Computed values

[r²SCAN+rVV10] rhombohedral MnFe₂Ni₂ in R3̄m, Fe-site Cu (CuFe), site fraction 1/14: density of states within about 0.4 eV of the Fermi level = 0.714 states/eV per atom, spin polarisation near the Fermi level = -57.60 %, net spin moment of the cell = 73.72 μB, largest spin moment on one atom = 3.668 μB
[r2SCAN meta-GGA] Pd4Au3In2 in C2/m, (001) surface, 8.3 Å film (remark: doubtful): density of states within about 0.2 eV of the Fermi level = 0.337 states/eV per atom
[DFT-LDA] tetragonal BSi₂P in I4̄2d (remark: doubtful: the gap is so narrow that the bands may be inverted): hole mass (harmonic mean over directions) = 0.295 m_e
[rMS-RPBEl] AgCuTl2Cl6 in I4/mmm, Pb substituting for Tl, 1 in 8 (remark: doubtful: it includes the strain energy of another functional's geometry): substitution energy = -0.45 eV